compound; symmetry; case; theory; remark; result
Li₂CaMgBr₄Cl₂; #1; -; GLLB-SC; -; calculated Eg 8.07 eV
SrMg2PAs; P3m1; -; DFT-r2SCAN; -; V/N 24.1 Å3/atom
MgHg3S4; P-43m; -; PET-MAD-S 1.6 (machine-learned potential); -; "longitudinal acoustic velocity (polycrystalline average) 3.446 km/s; transverse acoustic velocity vT in polycrystalline form 1.506 km/s; Debye temperature (elastic) 172.6 K"
zirconium titanate; #5; ε_biax = +3% in the (001) plane, all other strains zero; PBEsol+DMFT; -; "largest long-lived d-shell local moment in the paramagnetic state 0.047 μ_B; maximum instantaneous local moment of a d shell 1.169 μ_B"
Ti₄Se₅Te₃; #156; -; r2SCAN+rVV10; without LO-TO splitting; ω_max(Γ) 311 cm-1
Cs₂KRbAu₄Se₄; #44; uniaxially strained by -2% along [100]; optB86b-vdW; -; calculated Eg 1.62 eV
Mn3CoNi2; Pmmm; -; DFT-PBEsol; not the ground state; net magnetization 0.73 μ_B/atom
Nb₂Mo₃Al; #166; -; HSE12s; -; calculated Eg 0.00 eV